Task: estimate the DFT-r2SCAN result for molybdenum at the gallium position (Mo_Ga) in GaAl₃P₄ (space group No. 215) (alloy with an ordered atomic arrangement) (remark: this charge state isn't settled).
Answer: distance between Mo and its nearest neighbor P in the 0 charge state 2.43 Å and off-center distance of the Mo dopant, charge state 0 0.07 Å